* PtNiP (No. 31): DFT-r2SCAN unscreened plasma energy of free electrons 3.73 eV, least unscreened plasma energy over polarisations 3.24 eV, lowest plasmon 21.61 eV, sunlight absorbed by an opaque piece 43 %, daylight through a 10 nm film 26 %, width of hyperbolic range 0.00 eV
* AgPt4Ca2Si3 (No. 115): DFT-r2SCAN unscreened plasma energy of free electrons 4.74 eV, least unscreened plasma energy over polarisations 3.95 eV, lowest plasmon 14.32 eV, plasmonic quality −ε1/ε2 at 633 nm 0.57, sunlight absorbed by an opaque piece 37 %, daylight through a 10 nm film 36 %
* La4GeAsI2 (No. 10): r2SCAN+rVV10 unscreened plasma energy of free electrons 2.84 eV, least unscreened plasma energy over polarisations 1.78 eV, lowest plasmon 11.80 eV, sunlight absorbed by an opaque piece 60 %, daylight through a 10 nm film 60 %, width of hyperbolic range 0.40 eV
* Rh6Mg5Y (No. 65): DFT-r2SCAN unscreened plasma energy of free electrons 5.44 eV, least unscreened plasma energy over polarisations 5.23 eV, lowest plasmon 14.44 eV, plasmonic quality −ε1/ε2 at 633 nm 0.37, sunlight absorbed by an opaque piece 35 %, daylight through a 10 nm film 31 %